Simulation summary

compound	space group	system	theory	remark	diffusion activation energy at constant vacancy concentration [eV]
ScAl	Pm-3m	vacancy-mediated manganese diffusion, on the Sc sublattice, in a pair with one Sc vacancy	PBEsol on r2SCAN geometries	the same calculation in r2SCAN missed its lab check; the whole cell distorts, so it may depend on the cell's size; an upper bound	1.57
PtAl2	Fm-3m	Ag migration by the vacancy mechanism, on Al's site, paired with a vacancy of Al	PBEsol on r2SCAN geometries	the same calculation in r2SCAN missed its lab check	0.88
titanium diboride	P6/mmm	vacancy-mediated rhodium diffusion, on the Ti sublattice, in a pair with one Ti vacancy	DFT-r2SCAN	this method missed its lab check; may not be converged with the cell's size	4.80
niobium trialuminide	I4/mmm	vacancy-mediated bismuth diffusion, on the Al sublattice, in a pair with one Al vacancy	PBEsol on r2SCAN geometries	the same calculation in r2SCAN missed its lab check	0.21